DFT results

Q: What does DFT-PBEsol give for Cs substituting for K in KSrSb (space group P63/mmc) (1 in 16)?
A: The substitutional energy is 0.29 eV.

Task: estimate the MACE-MPA-0 (machine-learned potential) result for Hf3NbCN2 (space group I4mm).
Answer: G_VRH 127.6 GPa, isotropic Young's modulus in the Voigt–Reuss–Hill (VRH) scheme 324.5 GPa, C11 444.2 GPa, C12 149.8 GPa, C13 139.8 GPa and C33 387.1 GPa

Task: estimate the r²SCAN+SOC result for Zr substituting for Ta in TaW4Mo (space group P21/m) (1 in 4) (remark: doubtful: it includes the strain energy of another functional's geometry).
Answer: substitutional energy 0.72 eV

Q: What does DFT (LDA) give for a silicon-on-carbon substitution (Si(C)) in MgScZr2C (space group P4/mmm) (1 out of 6)?
A: The mean density of states in a window of roughly ±0.4 eV centred on E_F is 0.786 states/eV per atom.

Task: estimate the MS-B86bl result for a cadmium-on-magnesium substitution (Cd(Mg)) in Mg3Co4Si4 (space group I-43m) (1 out of 12) (remark: doubtful: it includes the strain energy of another functional's geometry).
Answer: substitutional energy 0.82 eV

Task: estimate the DFT-PBEsol result for the (111) surface of In3Sn (space group Pm-3m) (13.6 Å film) (remark: doubtful).
Answer: mean density of states in a window of roughly ±0.2 eV centred on E_F 0.542 states/eV per atom

Q: What does HISS give for the (110) surface plane of Al2NP (space group Pmc2_1) (15.1 Å slab)?
A: The EA is 3.29 eV.

Task: estimate the DFT-r2SCAN result for a carbon-on-nitrogen substitution (C(N)) (site 5 of 7) in InGa2Al4N7 (space group R3m) (1 out of 21).
Answer: substitutional energy 3.62 eV

Q: What does rigid-ion Morse (force field) give for the (11-20) surface plane of lithium niobate-type MgTiO3 (7.6 Å slab)?
A: The surface energy per unit area is 1.82 J m-2.

Q: What does PET-OMat-S (machine-learned potential) give for the (100) surface plane of Nb4Ru5Ni (space group C2/m) (13.4 Å slab)?
A: The surface energy per unit area is 2.43 J m-2.

Task: estimate the DFT-PBEsol result for a gallium-on-tin substitution (Ga(Sn)) in a sheet of ZrSnSe4 (25% Ga substitution).
Answer: mean density of states in a window of roughly ±0.4 eV centred on E_F 0.313 states/eV per atom

Q: What does r²SCAN+SOC give for the (100) surface plane of RbSrCl3 (space group Pnma) (7.9 Å slab)?
A: The EA is 1.73 eV.

Q: What does OFR2 give for the (110) surface plane of TaPtCuZn (space group F-43m) (13.0 Å slab)?
A: The WF is 4.56 eV.

Task: estimate the DFT-HSE06 result for triclinic CuWO4 (space group P-1) (remark: not the ground state; doubtful).
Answer: calculated largest eigenvalue gap in the neighborhood of the Fermi level 2.875 eV
Experimentally, CuWO4 (P-1) has a band gap of 2.25 eV.

Q: What does mBEEF give for the (010) surface plane of AuAsTe (space group Cm) (8.0 Å slab) (remark: doubtful: it includes the strain energy of another functional's geometry)?
A: The surface energy per unit area is 0.65 J m-2.

Q: What does TPSS give for a neutral platinum vacancy (V(Pt)) in Ir3PtAl4 (space group P4/mmm) (relative to the pure elements, supercell of 32 atoms) (remark: doubtful: it includes the strain energy of another functional's geometry)?
A: The formation enthalpy is 1.84 eV.

Q: What does DFT-PBEsol give for a zirconium-on-aluminum substitution (Zr(Al)) (6-fold site) in δ-Pd2Al3 (space group P-3m1) (3.7% Zr substitution)?
A: The mean density of states in a window of roughly ±0.4 eV centred on E_F is 0.249 states/eV per atom.

Q: What does optB88-vdW give for TaTi2Sn2Se10 (space group P3m1)?
A: The mean density of states in a window of roughly ±0.4 eV centred on E_F is 0.341 states/eV per atom.

Q: What does DFT-PBEsol give for a dysprosium-on-lutetium substitution (Dy(Lu)) in scheelite-type LuVO4 (space group I4_1/a) (1 out of 4)?
A: The cell spin magnetic moment is 5 μ_B and the largest on-site spin moment is 4.873 μ_B.

Task: estimate the DFT-PBEsol result for Ca3Au4Ge2 (space group C2/m).
Answer: bulk modulus B_0 69 GPa

Q: What does MGGAC give for an aluminum-on-zinc substitution (Al(Zn)) (site 4 of 4) in ordered ZnS0.25Te0.75 (space group Cm) (25% Al substitution)?
A: The calculated largest eigenvalue gap in the neighborhood of the Fermi level is 1.627 eV and the calculated E_LUMO − E_HOMO is 0.000 eV.

Q: What does DFT-PBEsol give for the (100) surface plane of Ca2MgNi2 (space group Immm) (8.3 Å slab)?
A: The calculated electronic band gap is 0.00 eV.

Q: What does MS0 give for Hf substituting for Ca in Ca6Ag16N (space group Im-3m) (1 in 12) (remark: doubtful: it includes the strain energy of another functional's geometry)?
A: The substitutional energy is 0.94 eV.

Task: estimate the DFT-r2SCAN result for a manganese-on-iron substitution (Mn(Fe)) in FePd6In (space group P4/mmm) (1 out of 4).
Answer: mean density of states in a window of roughly ±0.4 eV centred on E_F 0.671 states/eV per atom, spin polarization P close to the Fermi level -13.61 %, cell spin magnetic moment 18.41 μ_B and largest on-site spin moment 4.206 μ_B

Q: What does DFT-PBEsol give for a (001) film of In6GaBi2 (about 8 Å thick (on the ordered crystal's own axes), with Sn for the outermost In)?
A: The calculated electronic band gap is 0.00 eV.

Q: What does DFT-r2SCAN give for a selenium-on-nitrogen substitution (Se(N)) in CaBe2N2 (space group I4/mcm) (1 out of 16)?
A: The unit-cell parameter a is 5.633 Å, the length of lattice vector c is 7.029 Å, the avg. dopant–NN distance (3 neighbors) is 2.025 Å and the lattice volume change on a per-atom basis is 6.414 %.

Q: What does r²SCAN+D3(BJ)-ATM give for the neutral oxygen interstitial (O(i)) in TaSn3SSe7 (space group Pm) (relative to the pure elements, supercell of 24 atoms)?
A: The formation enthalpy is -1.20 eV.

Q: What does SevenNet-0 (machine-learned potential) give for BaAuO2 (space group R-3m) (remark: doubtful: it relaxed to a cell whose proportions differ from the given one's by over 8%)?
A: The lowest ω_opt(Γ) (< 0 if imaginary) is 57.47 cm^-1.

Task: estimate the MS-PBEl result for Ca3Cu4 (space group R-3).
Answer: mean density of states in a window of roughly ±0.4 eV centred on E_F 0.447 states/eV per atom

Q: What does DFT-PBEsol give for the (11-20) surface plane of Ni2CuAl2 (space group P3m1) (7.9 Å slab)?
A: The WF is 4.70 eV.

Task: estimate the DFT-PBEsol result for a sulfur-on-iodine substitution (S(I)) in a sheet of CdI2 (1 out of 24).
Answer: cell spin magnetic moment 1 μ_B and largest on-site spin moment 0.510 μ_B

Task: estimate the DFT (LDA) result for a (111) surface slab of ordered Mg2Si0.25Sn0.75 (approx. thickness 12 Å, Cd instead of the outermost Mg) (remark: doubtful).
Answer: WF 4.18 eV